Simulation summary

Hf2TaSe4Te2 in P3m1, ε_[1-100] = +0.5%, uniaxial by HSE06+D3(BJ) -> mean density of states in a window of roughly ±0.2 eV centred on EF 0.301 states/eV per atom, energy difference ΔE with respect to the unstrained lattice 0.152 meV/atom, applied uniaxial stress (σ > 0 for tension) 0.500 GPa
GaNbO4 in Cmcm, on the lattice of LuNbO4 by DFT-PBEsol -> lowest q = 0 optical phonon frequency ν_opt (minus sign if imaginary) -169.5 cm-1, orientationally averaged electronic relative permittivity εr,∞ 3.962, long-wavelength index of refraction (isotropic average) 1.990
ScAl2N3 in Cmc21 by DFT-PBEsol -> cell volume per atom 11.4 Å3/atom
C54 TiSi2, +1% equibiaxial strain in (010) by DFT (r2SCAN) -> electron-phonon resistivity at 300 K 12.0 μΩ-cm [lab value: unstrained TiSi2 (Fddd): resistivity 15 μΩ cm (bulk)]
Cu2HgTiSSe3 in Cm, shear strain of +3% between the [001] and [010] directions by DFT (r2SCAN) -> energy difference ΔE with respect to the unstrained lattice 1.060 meV/atom, tangential stress 0.503 GPa
marcasite-type FeSe2 in Pnnm, +2% biaxial strain in the (010) plane by r²SCANh -> computed lowest direct bandgap 1.991 eV
magnesium gallium sulfide (MgGa2S4) in Cmcm by hybrid DFT (HSE06) -> computed band gap 0.83 eV
Mg-Rh-Cu-In compound MgRhCuIn in Pmmm by DFT-PBEsol -> mean density of states in a window of roughly ±0.2 eV centred on EF 0.462 states/eV per atom, Fermi-surface average of vF 5.833 10⁵ m/s, arithmetic mean of the Voigt and Reuss shear moduli 36.16 GPa, VRH Young's modulus 98.78 GPa, ħω_p (directional average) 5.968 eV, product of resistivity and electron mean free path, averaged over directions 10.13 10⁻¹⁶ Ω m²
Mg-Ti-Cd compound Mg2TiCd in P4/mmm by DFT-PBEsol (remark: not the ground state) -> intraband plasma energy for polarisation parallel to the basal plane 4.047 eV, ωp ∥ c 3.865 eV, product of resistivity and electron mean free path, averaged over directions 12.39 10⁻¹⁶ Ω m², (ρλ)_ab 12.23 10⁻¹⁶ Ω m², ρ0λ along c 12.74 10⁻¹⁶ Ω m², ν_VRH 0.301
Sn6STe5 in P-3m1 by DFT (LDA) (remark: without LO-TO splitting) -> highest phonon wavenumber at q = 0 (without LO–TO splitting) 188 cm-1
HgBe3S2Se2 in Cmm2 by HISS -> computed band gap 3.20 eV
magnesium lanthanum bismuth oxide (Mg2LaBiO6) in R-3 by AM05 -> cell volume per atom 14.3 Å3/atom
TaSiCSn in R3m by DFT-PBEsol -> lowest q = 0 optical phonon frequency ν_opt (minus sign if imaginary) 48.78 cm-1
strontium oxide (SrO4) in C2/c by MACE-MPA-0 (machine-learned potential) (remark: doubtful: it relaxed to a cell whose proportions differ from the given one's by over 8%) -> cell volume per atom 13.0 Å3/atom
SrCa2LaIr in P4/mmm by DFT (r2SCAN) -> density 4.480 g/cc, mean NN distance 3.061 angstrom, lattice constant a 5.790 angstrom, unit-cell parameter c 5.517 angstrom, avg. NN distance at the Ir site (6 neighbors) 2.849 angstrom
Ru-Al compound Ru2Al3 in I4/mmm, -4.5% equibiaxial strain in (110) by PET-MAD-S 1.6 (machine-learned potential) (remark: without LO-TO splitting) -> highest phonon wavenumber at q = 0 (without LO–TO splitting) 475 cm-1
barium lutetium bismuth oxide (Ba2LuBiO6) in Fm-3m by DFT (r2SCAN) -> orientationally averaged electronic relative permittivity εr,∞ 4.566, long-wavelength index of refraction (isotropic average) 2.137, refractive index difference ne − no 0.000
silver aluminum sulfide (AgAlS2) in P-4m2, 1.5 GPa by r²SCAN+D3(BJ)-ATM -> static dielectric constant 7.4
AlB2-type TiB2 in P6/mmm by DFT (r2SCAN) -> mean density of states in a window of roughly ±0.4 eV centred on EF 0.135 states/eV per atom, ħω_p (directional average) 3.705 eV, intraband plasma energy for polarisation parallel to the basal plane 3.797 eV, product of resistivity and electron mean free path, averaged over directions 22.78 10⁻¹⁶ Ω m², (ρλ)_ab 20.93 10⁻¹⁶ Ω m², ρ0λ along c 27.70 10⁻¹⁶ Ω m²
manganese nitride (Mn6N) in P-31m, +0.8% equibiaxial strain in (0001) by r²SCAN+rVV10 -> cell volume per atom 9.8 Å3/atom
Ti-Ru-Ga compound Ti3Ru2Ga in P4/mmm, with the lattice vectors of Ti3Fe2Ga by MACE-MPA-0 (machine-learned potential) (remark: without LO-TO splitting) -> highest phonon wavenumber at q = 0 (without LO–TO splitting) 325 cm-1
sodium lanthanum vanadium oxide (NaLaVO4) in P4/nmm by HSE12 (remark: not the ground state) -> cell volume per atom 12.7 Å3/atom
In2AlP2As in I-4m2, -1.6% equibiaxial strain in (001) by PBEsol+D3(BJ) -> computed band gap 0.82 eV
MgCdSi2P4 in I-4, -1.2% biaxial strain in the (001) plane by hybrid DFT (HSE06) -> lattice constant a 5.631 angstrom, unit-cell parameter c 10.51 angstrom, density 3.157 g/cc, mean NN distance 2.321 angstrom, smallest first-neighbour distance of phosphorus 2.248 angstrom, longest P–neighbour distance in the first coordination sphere 2.558 angstrom
zirconium germanide (ZrGe) in Cmcm by DFT (r2SCAN) -> isotropic aggregate VS 3.116 km/s, ΘD (elastic) 388.6 K
Y-Rh-In-Ga compound YRhInGa4 in P4/mmm by DFT (r2SCAN) -> cell volume per atom 18.9 Å3/atom
rubidium silver niobium oxide (Rb2AgNbO4) in I-4 by r²SCAN+D3(BJ)-ATM -> formation energy -2.02 eV/atom
cubic double perovskite Ba2MgWO6 by r²SCANh -> computed band gap 4.13 eV
Ni-Au compound NiAu in P4/nmm by PET-OMat-S (machine-learned potential) -> cell volume per atom 14.3 Å3/atom
Ta2NbAsB2 in Amm2 by PET-OMAD-S (machine-learned potential) (remark: doubtful: the cell is unstable against strain in DFT) -> K0 200 GPa
Nb4Ti3Mo2 in P-3m1 by DFT (LDA) -> mean density of states in a window of roughly ±0.2 eV centred on EF 1.476 states/eV per atom
W-Al compound W2Al in I4/mmm, with the lattice vectors of V2Al by hybrid DFT (HSE06) -> lowest q = 0 optical phonon frequency ν_opt (minus sign if imaginary) 162.3 cm-1